Calculated properties

## P6_3mc ZnO with a substitutional Ti_Zn concentration of 8.8×10²⁰ cm⁻³ (2.08% of Zn sites), regularly spaced neutral dopants, constrained to the pristine r2SCAN cell, no SO coupling
TASK on r2SCAN geometries results
remark: not checked against measurements
Fermi level above the conduction band edge (undoped host with as many electrons in rigid bands): 1.400 eV
density of states at the Fermi level (undoped host with as many electrons in rigid bands): 2.5e+21 per eV per cm³

## a free-standing (001) film of 6 cation layers cut from tetragonal (P42/nmc) Hf0.5Zr0.5O2, indexed on a 3.6 × 3.6 × 5.2 Å cell, Hf and Zr in alternate planes, with 2 × (O replaced by 2 F) on each face per 26 Å² cell
one-shot HSE06 on r2SCAN+rVV10 orbitals and geometries results
remark: not checked against measurements
energy of the crystal that it was cut from relative to the bulk monoclinic (P21/c) phase: 125.5 meV per cation

## oxygen vacancy near the a-SiO2/a-InGaZnO4 interface (model 2), at a depth of 4.4 Å in amorphous SiO2 from interface 1, 2-fold coordinated by Si
HSE results
remark: one site in one model
net spin moment (charge state +1): 1 μB
shortest distance across the vacancy, Si-Si (charge state +1): 3.19 Å
largest Hirshfeld spin of one atom, on Si (charge state +1): 0.67 μB

## the gas-phase dissociative electron attachment e⁻ + GaH3(PH3) → GaH2(PH3) + H⁻
r2SCAN-D4//ωB97X-D3(BJ) results
remark: not checked against measurements
thermochemical threshold energy at 0 K: 2.61 eV

## C54 TiSi2 in Fddd, migration of the Ga_Ti–V_Ti pair, path: the lowest for long-range travel along one line
RPBE results
remark: not checked against measurements
lowest principal value of the saddle's elastic dipole less the ground state's orientation average (positive if it expands the crystal): 2.4 eV
middle principal value of the saddle's elastic dipole less the ground state's orientation average (positive if it expands the crystal): 12.4 eV
highest principal value of the saddle's elastic dipole less the ground state's orientation average (positive if it expands the crystal): 16.0 eV

## amorphous Ga2O3, Ga atom (bonded to 4 O; 3.91 Å from the defect) at an O vacancy (charge 0; the missing O was bonded to 3 Ga; nearest metals Ga at 1.7 Å, Ga at 1.9 Å, Ga at 3.1 Å, Ga at 3.2 Å and Ga at 3.7 Å)
r²SCAN results
remark: not checked against measurements; a learned potential made the glass; includes a lasting rearrangement of the glass; with the core hole its sign may differ
initial-state Ga 1s binding-energy shift (relative to its element's mean in the defect-free film): 0.05 eV
initial-state Ga 1s binding-energy shift (relative to the same atom without the defect): 0.15 eV

## amorphous InGaZnO4, O atom (bonded to 3 In and 1 Ga; to 2 In and 1 Ga without the defect; 3.66 Å from the defect) at interstitial H (charge -1; as a hydroxyl; nearest metals In at 2.4 Å, Zn at 2.5 Å, Ga at 2.6 Å, Zn at 2.9 Å and In at 3.0 Å)
r²SCAN results
remark: not checked against measurements; a learned potential made the glass; the structure isn't a minimum in HSE06; it may ionize in a larger cell; metals trap two of the electrons, and in HSE06 such forms are almost never as stable as charge +1; without the cell's charged background, about 0.2 eV higher per unit of positive charge; with the core hole its sign may differ
initial-state O 1s binding-energy shift (relative to its element's mean in the defect-free film): 0.48 eV
initial-state O 1s binding-energy shift (relative to the same atom without the defect): 0.78 eV

## amorphous Ga-Zn oxide (Ga:Zn = 1:1), Ga atom (neighbours O at 1.82, 1.83, 1.88 and 1.88 Å; nearest metal Ga at 3.01 Å; 4.22 Å from the defect) at an O vacancy (charge +1; the missing O was bonded to 2 Ga and 2 Zn; nearest metals Ga at 1.9 Å, Zn at 1.9 Å, Zn at 2.5 Å, Zn at 3.0 Å and Ga at 3.1 Å)
HSE06 on r2SCAN geometries results
remark: a learned potential made the glass; this form is never the stable one in HSE06
net s spin on the atom (in its PAW sphere): 0.005 electrons
net p spin on the atom (in its PAW sphere): 0.005 electrons
net d spin on the atom (in its PAW sphere): 0.002 electrons

## the gas-phase reaction AlMe2(OEt) → AlMe(OEt) + Me
PBE0-D3(BJ) results
remark: not checked against measurements
bond dissociation enthalpy at 298 K: 331.6 kJ/mol
reaction entropy at 298 K and 1 bar: 150 J/(mol K)

## amorphous Si3N4 with 4.3 NH2 and 4.3 NH per nm², reaction Mo(CO)6 → MoC6O6(NH2)* (in which the surface's Si-N bond parts, with what it took from the surface in brackets) at a full inhibitor layer of acetic acid (bound by AcOH + NH2* → C2H3O2* + NH3; 4.3 per nm²), less one molecule per cell,, 1.16 nm² cell
HSE06-D3(BJ)//r2SCAN+rVV10 results
remark: not checked against measurements; its edge-sharing tetrahedra may be unusually reactive; one patch of a glass that a learned potential made; the slab has a lower form
transition-state energy (relative to the separated reactants): 0.90 eV
activation barrier (from the adsorbed state): 1.55 eV
shift of the transition-state energy by the inhibitor (inhibited less uninhibited surface, each at its best site): 0.02 eV
reaction energy (from the separated reactants to the adsorbed products): -0.72 eV

## aqueous [Au(C3H4N2)(H2O)]⁺, linear, singlet, ligand bound by 1 ring N, protonated at ring N; ligand, in any protonation state: pyrazole
ωB97M-V/SMD//B3LYP-D4 with no outer waters results
Wiberg bond order from Au to the ligand's ring N: 0.46
Wiberg bond order from Au to water: 0.28

## AlBrI2 adsorbed on Al-terminated Al3Ta(110)
rev-vdW-DF2 results
remark: this method missed its lab check on binding energies
harmonic free energy of adsorption at 10 Pa (200 °C): -1.22 eV
harmonic free energy of adsorption at 10 Pa (300 °C): -0.95 eV
harmonic free energy of adsorption at 10 Pa (400 °C): -0.68 eV

## gaseous ZrCpBr, name: bromo(cyclopentadienyl)zirconium
PBE0-D3(BJ)//ωB97X-D3(BJ) results
remark: not checked against measurements; a ground state's spin is unsure
adiabatic electron affinity: 0.91 eV
anion vertical detachment energy: 0.95 eV

## aqueous-phase scission of the silicon–oxygen bond in Si(OH)F2-OSiH3 (a molecular model for SiO2) by NH3, 3 additional explicit water molecules, 1 M etchant, associative mechanism
LC-ωPBE-D3(BJ)/SMD//B3LYP-D4 results
remark: this method missed its lab check
Gibbs energy of the third intermediate relative to the separated reactants (adduct, 25 °C): 42.8 kJ/mol
Gibbs energy of the fourth transition state relative to the separated reactants (Si-O breaks, 25 °C): 46.7 kJ/mol
Gibbs energy of the product complex relative to the separated reactants (25 °C): 16.2 kJ/mol

## rutile-phase TiO2 containing 2 Al in place of Ti and 1 vacant O site per 16 formula units, lowest arrangement found, (100) film at 0% biaxial strain, space group Fmm2, the ideal rutile cell's axes
r2SCAN+rVV10 results
remark: not checked against measurements; functionals give different space groups; the cell is polar, so this may be a frozen ferroelectric's response; undoped rutile TiO2 comes out much too soft; includes local shifts around the defects
ionic polarization from formal charges: 7.6 μC/cm²

## surface reaction CH2C_ads → CHC_ads + H_ads on single-crystal Pt(111)
RPBE//rev-vdW-DF2 results
remark: not checked against measurements
reaction energy (each species adsorbed separately): 1.04 eV

## YAG (Y3Al5O12) in Ia-3d, antimony substitutional on aluminum, at the 16a Wyckoff position, CN = 6 (O), d_avg = 1.92 Å, Δμ_i = 0 for all exchanged species, referenced to the pure elements
HSE results
remark: not checked against measurements
formation energy with Fermi level in mid gap: 5.52 eV
most stable charge with Fermi level in mid gap: 2 e
formation energy with Fermi level at valence band top (charge +2): -0.78 eV
formation energy with Fermi level at valence band top (charge 0): 7.50 eV

## gas-phase reaction Sc(OMe)3 + H2O → Sc(OH)(OMe)2 + MeOH
PBE0-D3(BJ) results
magnitude of the transition state's imaginary frequency: 880 cm-1
O-H distance in the transition state (breaking bond): 1.205 Å
Sc-O distance in the transition state (breaking bond): 2.082 Å
O-H distance in the transition state (forming bond): 1.223 Å
Sc-O distance in the transition state (forming bond): 2.115 Å

## amorphous multicomponent oxide with In, Ga and Zn cations in a mole ratio of 5:1:6, In atom (neighbours O at 2.11, 2.13, 2.15 and 2.25 Å; H at 1.85 Å; nearest metal Ga at 3.20 Å; 1.65 Å from the defect) at an O vacancy holding one H (charge -1; as H on metal; the missing O was bonded to 4 In; nearest metals In at 1.7 Å, In at 2.2 Å, In at 2.3 Å, In at 2.6 Å and In at 3.7 Å)
LAK ΔSCF on r2SCAN geometries results
remark: not checked against measurements; a learned potential made the glass; it may ionize in a larger cell; metals trap two of the electrons, and in HSE06 such forms are almost never as stable as charge +1; without the cell's charged background, about 0.2 eV higher per unit of positive charge
core-level In 3d binding-energy shift (relative to its element's mean in the defect-free film): 0.12 eV

## O(2×1)/Mo(110) with threefold-hollow adsorption at θ_O = 0.5, S atom (bonded to 2 H, and to Mo of the surface) of intact adsorbed H2S, coverage = 0.89/nm2
RPBE ΔSCF on r2SCAN+rVV10 geometries results
remark: at best metastable, as a reacted form is lower
core-level S 2p3/2 binding energy (from the Fermi level, calibrated to one measured line): 164.10 eV

## gas-phase dissociation SiH3(nPr) → SiH2(nPr) + H
PBE0-D3(BJ)//ωB97X-D3(BJ) results
remark: not checked against measurements
bond dissociation energy at 0 K: 3.72 eV

## inward migration of atomic hydrogen at the (0001) surface of ruthenium, 10.5 hydrogen adatoms per square nanometer (6 per cell), all left on the surface but the most weakly bound, which moves from its best surface site to its best buried site no deeper than 2.15 Å
rev-vdW-DF2 results
remark: not checked against measurements; metastable, as a structure with another adatom moved lies lower; rough, as the saddle is mainly a motion of other atoms; the saddle leads to a state with another adatom moved
zero-point correction to the barrier: -0.03 eV
rate prefactor (300 °C): 9.4e+12 s⁻¹

## the gas-phase reaction Si3H8 + H2O → SiH2(SiH3)(OH) + SiH4
r2SCAN-D4//PBE0-D3(BJ) results
remark: not checked against measurements; the barrier from the reactants' complex may be much higher
activation enthalpy at 298 K (one step, from separated reactants): 147.6 kJ/mol

## ZnO, chromium in an interstitial position, lowest-energy structure on the migration pathway
GGA-PBEsol results
remark: not checked against measurements
relaxation volume (charge +3, Fermi level at the valence band top): 17.1 Å³
relaxation volume (charge +3, Fermi level at the conduction band bottom): 21.8 Å³

## SiH3Cl(ads) on clean W(110), molecular adsorbate, areal density 0.88 nm⁻²
vdW-DF2 results
remark: the same calculation in r2SCAN+rVV10 missed its lab check; at best metastable, as a reacted form is lower in r2SCAN+rVV10
adsorption energy (negative if bound): -1.47 eV

## Li2AuIn in F-43m
GGA-PBEsol results
remark: not checked against measurements
electron-phonon coupling constant λ: 0.440
transport electron-phonon coupling constant λ_tr: 0.434
logarithmic average phonon energy ω_log: 9.66 meV

## YNiAl in P-62m, crystal structure from r2SCAN
r2SCAN + SOC + Boltzmann transport with a constant mean free path results
remark: the same calculation in r2SCAN missed its lab check; so anisotropic that a polycrystal's value can lie far from the mean
apparent carrier density from the size of the mean Hall coefficient at 295 K: 13.3 ×10²² cm⁻³
Hall mobility at 295 K per nm of mean free path: 0.377 cm²/(V s)

## SiH2Br on (010)-oriented ScSi with a mixed Sc/Si terminating layer (crystal axes chosen so that c < a < b)
rev-vdW-DF2 results
remark: a bond is so stretched that an adsorbate may be little more than its pieces; some starts fell apart, so it may be short-lived
net Bader charge on the adsorbate: -1.26 e
work function change on adsorption (one adsorbate per 1.16 nm²): 0.74 eV
highest harmonic wavenumber of the adsorbate: 1792 cm-1

## copper–technetium neutral-atom pair in isolation, lowest state found, referenced to the free atoms
scalar-relativistic PBE0 results
remark: not checked against measurements
interaction energy (1.3 Å apart): 29.17 eV
interaction energy (1.4 Å apart): 18.53 eV
interaction energy (1.5 Å apart): 11.52 eV
interaction energy (1.6 Å apart): 6.779 eV
interaction energy (1.8 Å apart): 1.553 eV
interaction energy (2 Å apart): -0.607 eV

## ZnTe in F-43m, manganese replacing zinc at the intrinsic stacking fault on the (111) plane, defect charge of 0
PBEsol on r2SCAN geometries results
remark: not checked against measurements
segregation energy (on the site nearest the fault plane, negative if bound): -0.017 eV

## the aqueous cleavage of the In-O bond of In(OH)F(H2O)-OIn(OH)2(H2O) (a cluster model of In2O3) by OH⁻, 3 further explicit waters, etchant at 1 mol/L, hydrolysis
ωB97M-V/SMD//B3LYP-D4 results
remark: this method missed its lab check; includes the metal's uptake of water; the metal may hold too few waters; forms with a further bridge, which can be much lower, were left out
Gibbs energy of the reactant complex relative to the separated reactants (25 °C): -85.3 kJ/mol
Gibbs energy of the transition state relative to the separated reactants (In-O breaks, 25 °C): -50.0 kJ/mol
Gibbs energy of the product complex relative to the separated reactants (25 °C): -61.9 kJ/mol

## surface reaction Al(CH3)2I_ads → Al(CH3)2_ads + I_ads on single-crystal Cu(111)
harmonic transition-state theory on rev-vdW-DF2 results
remark: this method missed its lab check on barriers; no saddle was found on the path
log10 of the forward rate constant in s⁻¹ (200 °C): 12.9
log10 of the forward rate constant in s⁻¹ (300 °C): 13.1
log10 of the forward rate constant in s⁻¹ (400 °C): 13.1
log10 of the backward rate constant in s⁻¹ (300 °C, per site at unit coverages): 13.0
log10 of the reaction probability per collision from the gas (300 °C): 0.0